When the reaction Mo((CH3)3CN)2Cl2* → Mo(CH3C(CH2)(CH3)N)((CH3)3CN)Cl2* + H* on Mo(110) precovered with 9.1 NH per nm² (in-plane cell area 1.75 nm²) is calculated with RPBE//rev-vdW-DF2 (remark: the layer has a lower arrangement that the search missed; the layer rearranges into a higher form than its reference, and a lower one may exist), the transition-state energy referenced to the vapor-phase reactant is 1.75 eV and the change in apparent activation energy relative to the clean surface, both measured from the gas phase is 3.21 eV.
When CH3OH* dissociating to CH3O* + H* on Rh(111) at 2.5 Me-amd/nm² (1.57 nm² cell, Me-amd: N,N'-dimethylacetamidinate) is calculated with RPBE//rev-vdW-DF2 (remark: any barrier to entering the layer is left out), the transition-state energy referenced to the vapor-phase reactant is 1.15 eV.
We ran r2SCAN+rVV10//rev-vdW-DF2 on the reaction Ru(cod)(CO)3* → Ru(CO)3* + cod* on Ru(0001) precovered with 1.3 cod per nm² (1.59 nm² cell, cod: 1,5-cyclooctadiene) (remark: the same calculation in rev-vdW-DF2 missed its lab check on clean surfaces' barriers; only an estimate, as no saddle converged) and found that its transition-state energy referenced to the vapor-phase reactant is -1.82 eV and its change in apparent activation energy relative to the clean surface, both measured from the gas phase is 0.75 eV.
When the reaction Ti(C6H6)2* → Ti(cyclo[CCHCHCHCHCH])(C6H6)* + H* on Si-terminated C54-TiSi2(111) precovered with 5.5 I per nm² (in-plane cell area 1.82 nm²) is calculated with r2SCAN+rVV10//rev-vdW-DF2 (remark: the same calculation in rev-vdW-DF2 missed its lab check on clean surfaces' barriers; the barrier may be too low, as DFT didn't follow the whole path; any barrier to entering the layer is left out), the transition-state energy referenced to the vapor-phase reactant is -0.53 eV.
When the dissociation of adsorbed SiH4 to adsorbed SiH3 and H on Ir(111) with 1.9 preadsorbed acetylacetonate ligands per nm² (1.61 nm² cell, acac: acetylacetonate) is calculated with rev-vdW-DF2 (remark: this method missed its lab check on clean surfaces' barriers; the path may rise further; any barrier to entering the layer is left out; only an estimate, as no saddle converged), the transition-state energy referenced to the vapor-phase reactant is 0.03 eV.
We ran RPBE//rev-vdW-DF2 on SiH2Cl2* → SiHCl2* + H* on a RuSi(110) slab (CsCl type, Ru/Si-terminated) with a preadsorbed Cl coverage of 7.2 nm⁻² (in-plane cell area 0.97 nm²) (remark: the surface itself rearranges) and found that its transition-state energy referenced to the vapor-phase reactant is 1.21 eV and its change in apparent activation energy relative to the clean surface, both measured from the gas phase is 1.67 eV.
When the reaction AlH3(N(CH3)3)* → AlH3* + N(CH3)3* on Al-terminated Al3Ta(110) precovered with 7.2 Cl per nm² (in-plane cell area 1.4 nm²) is calculated with rev-vdW-DF2 (remark: this method missed its lab check on clean surfaces' barriers; the layer has a lower arrangement that the search missed; the surface itself rearranges; may include a further rebuilding of the surface; further bonds break past the saddle), the transition-state energy referenced to the vapor-phase reactant is -0.36 eV and the change in apparent activation energy relative to the clean surface, both measured from the gas phase is 0.67 eV.